DFT-r2SCAN predicts that Mn2Cu (Fddd, #70) has a highest magnetic moment on any atom of 3.67 μ_B, a net magnetization of 0.00 T, an absolute value of the spin polarization at E_F of 0.00 % and an energy gain of the FM state over the most stable alternative spin configuration of -276 meV per magnetic atom.
r²SCAN+rVV10 predicts that Cu5Se3 (P-3m1, #164) has a ρ of 6.72 g/cm3, an energy relative to competing phases of 59 meV/atom, an E_coh of 3.71 eV atom⁻¹ and a total DOS at the Fermi energy of 0.51 per eV per atom.
DFT-r2SCAN predicts that VMnH4 (P4/mmm, #123) has a net spin moment of 0.00 μB per atom.
DFT-r2SCAN gives NiBe3O (P-4m2, #115) a formation energy per atom of -1.10 eV atom⁻¹.
r²SCAN+U gives Ti2WO6 (Cmmm) a ρ of 6.39 g/cm3 and an energy relative to competing phases of 20 meV/atom.
r²SCAN+rVV10 predicts that Cu2Mo2S5 (P-1, #2) has a mean atomic volume of 17.1 Å³/atom.
r²SCAN+U+rVV10 gives FeNb2O7 (P-1) a mean atomic volume of 14.4 Å³/atom.
DFT-r2SCAN predicts that takedaite (calcium orthoborate) has a net spin moment of 0.00 μB per atom.
vdW-DF3-opt2 gives Pd3Sb2S6 (P-3m1, #164) a formation energy per atom of -0.35 eV atom⁻¹.
DFT-r2SCAN gives Mn2Pd3S6 (P-3m1) a ρ of 4.49 g/cm3, an energy relative to competing phases of 74 meV/atom and an E_coh of 3.91 eV atom⁻¹.
DFT-HSE06 gives Cs4MnFe3O8 (P21/m) a net spin moment of 0.00 μB per atom.
DFT-r2SCAN predicts that Ga3WN5 (P21, #4) has an energy relative to competing phases of 129 meV/atom and an E_coh of 4.96 eV atom⁻¹.
DFT-r2SCAN predicts that a TaNb7Mn16Sn8(011) slab (Pmm2, #25) has a surface energy per unit area of 1.08 J m-2.
DFT-HSE06 predicts that monoclinic gadolinium molybdate has a calculated energy band gap of 4.70 eV.
DFT-r2SCAN gives CaRu2O6 (P-31m, #162) a shear modulus of 49 GPa and a modulus of elasticity of 129 GPa.
r²SCAN+U gives NiPd2O3 (C2/c) a highest magnetic moment on any atom of 1.60 μ_B, a net magnetization of 0.00 T and an energy gain of the FM state over the most stable alternative spin configuration of -15 meV per magnetic atom.
DFT-HSE06 predicts that Pt2TiO6 (Cmmm, #65) has a net spin moment of 0.00 μB per atom.
DFT-r2SCAN predicts that cementite-type tricobalt carbide has a ρ of 8.69 g/cm3, an energy relative to competing phases of 234 meV/atom, an E_coh of 5.21 eV atom⁻¹ and a total DOS at the Fermi energy of 0.82 per eV per atom. As measured, it has a density of 8.07 g/cm³ (X-ray density).
PET-MAD, harmonic, on a structure that the potential relaxed and DFT didn't gives BaYO(BO3) (Ama2, #40) a frequency of the softest zone-centre optic mode with a machine-learning interatomic potential (negative when imaginary) of -35 1/cm, a MLIP highest zone-center phonon frequency without the non-analytical correction of 1292 1/cm, a MLIP-predicted frequency of the softest cell-doubling mode (negative for an unstable mode) of -40 1/cm, a most negative phonon frequency (MLIP, 0 if no imaginary modes) of -40 1/cm and an upper limit of the phonon spectrum predicted by an ML potential of 1334 1/cm.
r²SCAN+rVV10 gives NiScGa2S5 (P3m1) a shear modulus of 27 GPa and a modulus of elasticity of 67 GPa.
r²SCAN+rVV10 gives Hf2S5 (P21/m) a ρ of 5.72 g/cm3, an energy relative to competing phases of 5 meV/atom and an E_coh of 5.67 eV atom⁻¹.
DFT-r2SCAN predicts that Al2WO6 (Pbcn) has a B_0 of 238 GPa.
DFT-r2SCAN predicts that Ca2PtGeP4 (P1) has a net spin moment of 0.00 μB per atom.
r²SCAN+rVV10 gives Hg3BeS4 (P42/mcm, #132) a calculated energy band gap of 0.36 eV.